Simulation summary

According to RPBE on rescaled r2SCAN geometries, an added chlorine atom in amorphous Ta₅₀C₂₅N₂₅ (in one cell, at the highest saddle of the easiest endless path, with nearby atoms Ta 2.34, Ta 2.35, Ta 2.35, N 2.57, Ta 2.57 Å away, without zero-point energy) (remark: not checked against measurements; the glass itself settled at a site, which makes this unsure; a most stable site has a host atom moved to another place, and a lower one may have been missed; for H in metallic glasses such barriers are mostly above the measured ones; a learned potential made the glass) has an Ea,diff of 3.53 eV.
At the LC-ωPBE-D3(BJ)/SMD//B3LYP-D4 level, the aqueous cleavage of the Si-O bond of Si(OH)2-O in the ring Si(OH)2O(SiH2O) (a cluster model of strained SiO2) by two HF (3 additional explicit water molecules, 1 M preassociated etchant, associative pathway) (remark: this method missed its lab check) shows a ΔG of the reactant complex vs. separated reactants (25 °C) of 24.0 kJ mol⁻¹, a free energy of TS1 with respect to the isolated reactants at 25 °C (Si–F formation with 4 H transfers) of 35.7 kJ mol⁻¹, a G_rel of the intermediate (adduct, 25 °C, separated reactants as reference) of -7.4 kJ mol⁻¹ and a ΔGPC relative to isolated reactants (T = 25 °C) of -90.4 kJ mol⁻¹.
At the r2SCAN on HSE06 geometries level, a nearest-neighbor Ca_Zr–Ta_Zr pair in monoclinic ZrO₂ (charge state -2, total spin 1/2, approximate point group C1) shows a total spin population on the Ca atoms of 0.00 electrons, a total spin population on the O atoms of 0.25 electrons, a total spin population on the Ta atoms of 0.57 electrons and a total spin population on the Zr atoms of 0.18 electrons.
At the r2SCAN level, an O atom (bonded to 1 Ga and 2 Zn; 1.68 Å from the defect) at interstitial H (charge +1; as a hydroxyl; nearest metals Zn at 2.3 Å, Zn at 2.3 Å, Zn at 2.4 Å, Zn at 2.6 Å and Zn at 2.9 Å) in Ga-Zn-O in the amorphous phase (Ga:Zn at. ratio 1:5) (remark: not checked against measurements; a learned potential made the glass; without the cell's charged background, about 0.2 eV higher per unit of positive charge; with the core hole its sign may differ) shows an initial-state ΔBE(O 1s) vs. the O mean in the defect-free film of 0.09 eV and an O 1s BE shift (initial state only, same atom, defective minus pristine) of 0.72 eV.
According to HSE06 on r2SCAN geometries, an O atom (bonded to 3 Ga; to 4 Ga without the defect; 3.06 Å from the defect) at interstitial H (charge -1; as a hydroxyl; nearest metals Ga at 2.3 Å, Ga at 2.5 Å, Ga at 2.6 Å, Zn at 2.7 Å and Ga at 2.9 Å) in Ga-Zn-O in the amorphous phase (Ga:Zn at. ratio 5:1) (remark: such values missed their lab check; a learned potential made the glass; metals trap two of the electrons) has a C_Q (e²qQ/h) of ¹⁷O of -5.49 MHz.
According to RPBE//rev-vdW-DF2, the reaction RuCp2* → Ru(Cp)* + (Cp)* on Al-terminated RuAl(100) precovered with 2.5 (Cp) per nm² (periodic surface cell of 1.61 square nanometres) (remark: only an estimate, as no saddle converged) has an apparent activation barrier, referenced to the gas-phase reactant of 4.08 eV.
According to r2SCAN with semicore states, an O atom (bonded to 1 Ga and 2 Zn at 1.85 to 1.93 Å) in amorphous phase of In-Ga-Zn-O with 1:1:4 cation stoichiometry (pristine, quenched model 5) (remark: such values missed their lab check; a learned potential made the glass) has a C_Q (e²qQ/h) of ¹⁷O of 4.19 MHz.
According to PBEsol + non-self-consistent spin-orbit coupling on rescaled r2SCAN geometries, a self-supporting film (orientation (111), thickness 5.12 nm) of cubic Ir (Fm-3m, cubic) (at 300 K, for charge transport in the [1-21] direction in a slab of 23 atomic planes) (remark: not checked against measurements) has a conductance per unit width in the ballistic limit of 106 G₀/nm, a ballistic conductance normalised to cross-sectional area of 1.61 ×10¹⁵ S/m², a ballistic conductance per unit area relative to bulk of 0.837 and a conductivity ratio σ/σ_bulk assuming equal, constant relaxation times of 0.733.
According to harmonic transition-state theory on RPBE//rev-vdW-DF2, the reaction CH3CCH3* → CH3CCH2* + H* on Ni/Si-terminated NiSi(010) (axes b < a < c) (remark: the barrier may be too low, as DFT didn't follow the whole path) has a log₁₀ of the forward rate constant kf (s⁻¹) at 200 °C of 3.4, a log₁₀ of the forward rate constant kf (s⁻¹) at 300 °C of 5.0, a log₁₀ of the forward rate constant kf (s⁻¹) at 400 °C of 6.1 and a log10 of the reverse reaction rate per site in s⁻¹ at unit coverages and 300 °C of 5.0.
At the rev-vdW-DF2 level, the reaction Rh(cod)(Cp)* → Rh(cyclo[CCHCHCHCH])(cod)* + H* on Rh(111) precovered with 7.6 CO per nm² (1.57 nm² cell, cod: 1,5-cyclooctadiene) (remark: this method missed its lab check on clean surfaces' barriers) shows an activation energy from the adsorbed reactant of 0.94 eV and a transition-state destabilization relative to the clean surface, both energies referenced to the gas (positive = less stable) of -0.51 eV.
According to HSE06, a Si_B center in cubic BN (charge 0, spin 1/2, about C3v symmetry, nucleus: N with 3 B at 1.58 Å and 1 Si at 1.69 Å, 1.69 Å from the atom with the most spin) (remark: this charge is never the stable one; the cell is far too small for this state) has a smallest-magnitude principal value of the ¹⁴N hyperfine tensor of 24.9 MHz, a ¹⁴N A-tensor eigenvalue of intermediate magnitude of 24.9 MHz, a ¹⁴N HFC tensor principal value of greatest magnitude of 25.1 MHz and a core contribution to A_iso(¹⁴N) of 0.63 MHz.
According to DD-RSH-CAM, an As_O center in bixbyite Dy₂O₃ (remark: the carriers may be the host's own; a charge may not be stable; a further charge may be stable; this method missed its lab check) has a q_max (stable charge states) of 7 e.
At the r2SCAN ΔSCF on r2SCAN+rVV10 geometries level, an O atom (in CHO2; bonded to C, and to Ga of the surface; accepting an H bond from O) of reacted HCOOH (split into CHO2 (on Ga) and H (on O)) on hydroxylated (010) face of beta-Ga₂O₃ bearing 5.8 terminal and 5.8 bridging OH groups per square nanometer (surface coverage 0.73 nm⁻²) (remark: not checked against measurements; other products may be lower) shows an O 1s binding energy minus that of O bonded to C in gaseous HCOOH of -1.68 eV, an initial-state term of ΔEB(O 1s) relative to O attached to C in HCOOH gas of 0.34 eV and a screening contribution to the O 1s binding energy shift with respect to O bound to C in gaseous HCOOH of -2.02 eV.
At the HSE06 ΔSCF on r2SCAN+rVV10 geometries level, a surface Zn atom (bonded to 4 O, and to O of the adsorbate; 1.2 Å below the adsorbate-free surface's top heavy atom; one of 2 alike) beside intact adsorbed hexafluoroacetylacetone (enol) on hydroxyl-covered wurtzite-type ZnO(0001) bearing 5.6 bridge-bonded OH groups per square nanometer (surface coverage 0.92 nm⁻²) (remark: its lab check passed, but had no case like this; the slab has an unscreened polarization field; the slab's own field lowers the top's lines by roughly 0.2 eV against the substrate's; a bond of the surface opens) shows a ΔEB(Zn 2p3/2) relative to the substrate line of 0.23 eV.
At the r2SCAN level, diffusion of the Si self-interstitial in bulk B20 CoSi (remark: this method missed its lab check; the defect's lowest form includes an antisite, and might come apart) shows an activation barrier for migration of 0.80 eV.
According to r2SCAN molecular dynamics, the recoil ejection of HfF4 from the surface of reconstructed clean monoclinic HfO₂(001) in which each replaced O then gave way to 2 F, at 5.7 per nm² (11.91 eV recoil along the outward surface normal applied to HfF₄ as a unit, bridging ligands included, 3 Hf-O and 3 F-Hf surface bonds, Hf 1.69 Å beneath the topmost atom, 1.06 nm² supercell, T = 0 K, single MD trajectory) (remark: may be off, as the trajectory didn't conserve energy well) has a HfF₄ displacement along the outward normal at t = 20.04 fs of 0.58 Å, a HfF₄ displacement along the outward normal at t = 38.04 fs of 1.03 Å, a HfF₄ displacement along the outward normal at t = 62.04 fs of 1.54 Å, a HfF₄ displacement along the outward normal at t = 89.04 fs of 2.00 Å, a HfF₄ displacement along the outward normal at t = 123.65 fs of 2.50 Å and a HfF₄ displacement along the outward normal at t = 164.52 fs of 3.03 Å.